Computed values

r²SCAN with spin–orbit coupling predicts that holes in AuAlS2 [P63/mmc] has a S at carrier concentration 1e+18 cm⁻³ and T = 300 K of 636 μV K⁻¹, a S at carrier concentration 1e+19 cm⁻³ and T = 300 K of 438 μV K⁻¹, a S at carrier concentration 1e+20 cm⁻³ and T = 300 K of 245 μV K⁻¹ and a S at carrier concentration 1e+21 cm⁻³ and T = 300 K of 100 μV K⁻¹.